Ga2Al2P3Sb [Amm2, No. 38], v_P^{0} center (site 2 of 2), supercell of 32 atoms by mTASK -> net spin moment of the cell 1 μB, largest spin moment on one atom 0.163 μB
YTaN2O [Pmc21, No. 26] by PBEsol -> lowest optical phonon at the zone centre (negative if imaginary) 80.61 cm⁻¹
YScC3N6 [Cm] by r²SCAN -> mean electron mass 0.93 electron masses
L11 PtCu [R-3m, No. 166], Ti_Cu center, sublattice concentration 1/16 by HSE06 -> density of states within about 0.4 eV of the Fermi level 0.349 states/eV per atom